Calculated properties

At the r2SCAN on HSE06 geometries level, the point defect Cd_C in diamond (C) (charge 0, spin 1, about C3v symmetry, nucleus: C with 4 C at 1.50 to 1.57 Å, 1.5 Å from the atom with the most spin, mean of 6 alike) (remark: in a test radical the isotropic part was over 25% off the all-electron value) shows an isotropic ¹³C hyperfine coupling a of -7.21 MHz and an axial ¹³C hyperfine coupling b (A∥ = a + 2b) of 0.97 MHz. At the hybrid DFT (HSE06) level, S on C's site next to S on C's site in 4H-SiC (P63mc) (4H polytype, charge +1, spin 1/2, on the hexagonal site of C and the quasi-cubic site of C, about Cs symmetry, nucleus: C with 4 Si at 1.88 to 1.89 Å, 3.56 Å from the atom with the most spin, mean of 2 alike) shows an isotropic ¹³C hyperfine coupling a of 26.2 MHz, an axial ¹³C hyperfine coupling b (A∥ = a + 2b) of 0.24 MHz, a net spin on the atom (in its Voronoi cell) of 0.005 electrons and a net s spin on the atom (in its PAW sphere) of 0.004 electrons.